When TaSr2O4(100) (space group I4/mmm, No. 139) (film 8.0 angstroms in thickness) is calculated with r2SCAN+D3(BJ)-ATM, the work function is 2.77 eV.
When Ti3NbHfC5(110) (space group I4mm, No. 107) (film 8.8 angstroms in thickness) is calculated with r2SCAN+D3(BJ)-ATM+SOC, the work function is 3.98 eV.
We ran TASK on the (110) surface of β-PtO2 (space group Pnnm) (12.7 Å film) and found that its work function is 6.87 eV.
We ran HSE06 hybrid DFT on Ti12Zr6O(11-20) (space group R-3m, No. 166) (film 9.0 angstroms in thickness) and found that its work function is 3.15 eV.
When Ru3Cr(10-10) (space group P63/mmc, No. 194) (film 11.5 angstroms in thickness) is calculated with r2SCAN+rVV10 (remark: doubtful: the cells may be in different spin or electronic states, so their differences needn't come from the stated change), the work function is 4.83 eV.
We ran BEEF-vdW on the (110) surface of RuNi2Ga3 (space group P4/mmm) (8.5 Å film) and found that its work function is 4.92 eV.
When the (100) surface of SrAuGa2Sn (space group Imm2) (4.4 Å film) is calculated with GGA-PBEsol, the work function is 3.91 eV.
We ran rev-vdW-DF2 on a (001)-cut slab of Sn2Ag2Ba3 (approximately 8 Å thick, indexed in the ordered unit cell, with In on the outermost Sn sites) and found that its work function is 2.78 eV.
We ran r2SCAN+D3(BJ) on an ultrathin sheet of Sn2NbS6 (space group R-3, No. 148) (1 layer thick) (remark: doubtful: the cells may differ in a second way, such as a distortion that only some of them made, so their differences needn't come from the stated change) and found that its work function is 6.08 eV.
When Zn2MgSrGe2(11-20) (space group P-3m1, No. 164) (film 4.3 angstroms in thickness) is calculated with GGA-PBEsol, the work function is 3.89 eV.
When WZr2Ge2(100) (space group P4/mbm, No. 127) (film 10.2 angstroms in thickness) is calculated with GGA-PBEsol, the work function is 4.00 eV.
When a (10-11)-cut slab of Ga2InAu4 (approximately 11 Å thick, indexed in the ordered unit cell, with Sn on the outermost Ga sites) is calculated with HSE06 hybrid DFT, the work function is 4.52 eV.
We ran WC on InTa4(001) (space group I4/m, No. 87) (film 5.2 angstroms in thickness) and found that its work function is 3.77 eV.
We ran r2SCAN meta-GGA on GaCu2La2(100) (space group Immm, No. 71) (film 6.4 angstroms in thickness) and found that its work function is 3.06 eV.
We ran optB88-vdW on PtGe2(311) (space group Fm-3m, No. 225) (film 9.0 angstroms in thickness) and found that its work function is 4.81 eV.
We ran r2SCAN meta-GGA on an antimony-on-tellurium substitution in a sheet of ordered HfS1.5Te0.5 (1-in-6 replacement) and found that its work function is 5.20 eV.
When an ultrathin sheet of ordered Hf0.5Zr0.5STe (space group C2/m, No. 12) (1 layer thick) is calculated with MS-PBEl, the work function is 4.94 eV.
When Ga8Pd6Mg(10-11) (space group R-3, No. 148) (film 11.8 angstroms in thickness) is calculated with r2SCAN+SOC, the work function is 4.53 eV.
We ran rev-vdW-DF2 on Ag3W5(100) (space group Immm, No. 71) (film 8.3 angstroms in thickness) and found that its work function is 4.41 eV.
When Rh3Ir(110) (space group Pmmm, No. 47) (film 10.9 angstroms in thickness) is calculated with r2SCAN+SOC, the work function is 5.25 eV.
When the (001) surface of Ba2MnO4 (space group I4/mmm) (13.1 Å film) is calculated with r2SCAN+rVV10 (remark: not the ground state; doubtful), the work function is 2.90 eV.
We ran GGA-PBEsol on a (10-11)-cut slab of Ga3Ba (approximately 7 Å thick, with Ge on the outermost Ga sites) and found that its work function is 3.53 eV.
We ran r2SCAN meta-GGA on SrSb2(110) (space group P21/m, No. 11) (film 12.7 angstroms in thickness) and found that its work function is 4.24 eV.
We ran r2SCAN meta-GGA on In2Pd8La(010) (space group P-1, No. 2) (film 6.2 angstroms in thickness) and found that its work function is 4.58 eV.